Simulation summary

| Compound | System | Method | Remark | Most negative segregation energy from an interstitial site in bulk RuAl (negative if segregation is favoured) [eV] |
|---|---|---|---|---|
| C_i at the Σ5 (310)[001] STGB of CsCl-type RuAl | areal solute density 1/0.84 nm⁻² | r2SCAN | not checked against measurements | -0.82 |